Calculated properties

- TFE [P2_1/c]: r2SCAN+rVV10 magnetization M 0.00 μB per atom
- Cs3LuH6 [P-1]: hybrid DFT (HSE06) magnetization M 0.00 μB per atom
- 1T'-tantalum ditelluride [C2/m]: r2SCAN+D4 magnetization M 0.00 μB per atom
- Nb3Se8Br4 [P2/m]: r2SCAN+rVV10 magnetization M 0.00 μB per atom
- Cs2NaSiSe [P-42m]: r2SCAN+rVV10 magnetization M 0.00 μB per atom
- Ba3ZnO [Pnma]: DFT (r2SCAN) magnetization M 0.00 μB per atom
- Cs2GaTaSe4S [P2_1]: r2SCAN+rVV10 magnetization M 0.00 μB per atom
- BaCa2Te3 [P-3m1]: r2SCAN+rVV10 magnetization M 0.00 μB per atom
- ordered Sc2Se2.5S0.5 [C2/m]: DFT (r2SCAN) magnetization M 0.00 μB per atom
- Ta7S2 [I4/mmm]: r2SCAN+rVV10 magnetization M 0.00 μB per atom
- LiMg2(OH)2F3 [P3m1]: r2SCAN+rVV10 magnetization M 0.00 μB per atom
- Sr2MnSbO6 [I4/m]: r2SCAN+U magnetization M 0.40 μB per atom